| compound | space group | system | method | remark | result |
|---|---|---|---|---|---|
| hexagonal La₂O₃ | - | V_O–V_O, charge +1, spin 1/2, on the O site with 6 La at a mean 2.73 Å and the O site with 4 La at a mean 2.39 Å, about Cs symmetry | HSE06 | - | total spin population on the La atoms 0.74 electrons; total spin population on the O atoms 0.26 electrons |
| monoclinic ZrO2 | P21/c | La on Zr's site, charge 0, spin 1/2, about C1 symmetry | r2SCAN on HSE06 geometries | a lower, rearranged state exists | total spin population on the La atoms 0.02 electrons; total spin population on the O atoms 1.00 electrons; total spin population on the Zr atoms -0.03 electrons |